low-density non-crystalline InGaZnO4 (mass density 5.24 g/cm³), O atom (bonded to 1 Ga and 2 Zn; 2.39 Å from the defect) at interstitial H (charge +1; as a hydroxyl; nearest metals In at 2.6 Å, Zn at 2.7 Å, Zn at 2.7 Å, Zn at 2.7 Å and Ga at 3.3 Å)
functional: r2SCAN
remark: not checked against measurements; a learned potential made the glass; without the cell's charged background, about 0.2 eV higher per unit of positive charge; with the core hole its sign may differ
initial-state O 1s core-level shift (CLS) from the mean O binding energy in the defect-free film: 0.40 eV
O 1s binding energy shift without final-state effects, relative to the same atom in the absence of the defect: 0.35 eV